Calculated properties

| Compound | Space group | Case | Method | Result |
|---|---|---|---|---|
| AgCd2AlS4 | Pmn2_1 | under biaxial strain of +2% in the (001) plane | GGA-PBE | theoretical energy band gap 1.50 eV |
| LiAu2 | P-3m1 | under biaxial strain of +1.2% in the (0001) plane | DFT-LDA | density of states N(E) averaged over approximately EF ± 0.2 eV 0.256 states/eV per atom; mean magnitude of the group velocity on the Fermi surface 11.78 10⁵ m/s |
| WHfSTe3 | P-3m1 | fixed WMoSTe3 cell | rev-vdW-DF2 | average nearest-neighbor distance 2.672 angstrom; mean Hf-site bond distance (CN = 6) 2.697 angstrom |
| SmLaCrGa6 | F-43m | - | PET-OMat-S (machine-learned potential) | enthalpy of formation -0.49 eV/atom |